compound & space group & case & theory & remark & result \\
\hline
MgZn₄Se₂Te₃ & R3m & -1% [11̄00] uniaxial strain & AM05 & - & calculated energy band gap 0.58 eV \\
ZnLaAg₂ & R3̄m & - & HSE06 & - & calculated energy band gap 0.00 eV \\
ordered In₀.₅Al₀.₅N & P3m1 & - & PBEsol+D3(BJ) & - & electron band mass 0.14 m₀ \\
wurtzite aluminum nitride & - & +1% [0001] uniaxial strain & PET-OMAD-S (machine-learned potential) & - & ΔE vs. the undeformed cell 1.036 meV per atom; uniaxial tensile stress (negative in compression) 3.252 GPa \\
SrRhZnAl2 & I4mm & - & r2SCAN & - & DOS near E_F (about ±0.2 eV) 0.509 states/eV per atom \\
methane & I4̄3m & at 1.5 GPa & rVV10 & doubtful: the pseudopotential, basis or grid may have caused an error & lowest optical-branch frequency at the BZ center (negative for an imaginary mode) 224.3 cm^-1 \\
Hf₃RuN₄ & Cmmm & at the lattice parameters of Hf₃TiN₄ & HISS & - & DOS near E_F (about ±0.2 eV) 0.280 states/eV per atom \\
AgCuCdGeS4 & I-4 & - & PET-MAD-S 1.6+D3(BJ) (machine-learned potential) & - & bulk modulus 68 GPa \\